| Crystal | Case | Functional | Remark | Result |
|---|---|---|---|---|
| clean Ru(0001) | reaction [C3H8N]* + Hf(NMe2)4 → NMe2* + [C3H8N]Hf(NMe2)3* (Hf(NMe2)4 = tetrakis(dimethylamido)hafnium) at a full inhibitor layer of trimethylamine (bound by NMe3 → C3H8N* + ½ H2; 3.2 per nm²), simulation cell cross-section 1.57 nm² | optB88-vdW//r2SCAN+rVV10 | not checked against measurements | energy of the adsorbed products relative to the separated reactants 0.45 eV |
| surface step CHC(C)O* + O* → CC(C)O* + OH* on the (321) face of molybdenum | - | r2SCAN+rVV10//rev-vdW-DF2 | not checked against measurements | ΔrE for separately adsorbed species 0.78 eV |
| α-cristobalite SiO2(101) with 4.9 single silanols per nm² | reaction O-SiH2(NEt2)* + H → O-SiH2* + HNEt2 (ligand's removal by a hydrogen atom; following O-H* + SiH2(NEt2)2 → O-SiH2(NEt2)* + HNEt2; the grafted Si is bonded to one O of the surface), 1.63 nm² cell | RPBE//r2SCAN+rVV10 | not checked against measurements | energy change on going from the separated reactants to the separated products -0.58 eV |
| Ir(111) with a terrace O coverage of 1.0 nm⁻² | etch step *Ir + *O → IrO(g) (the Ir is an adatom, and takes O from the terrace), 1.02 nm^2 surface supercell | rev-vdW-DF2//r2SCAN+rVV10 | not checked against measurements; its electronic state is in doubt | reaction energy to the adsorbed products, before desorption -0.07 eV; reaction energy to the most stable adsorbed product state found -1.21 eV |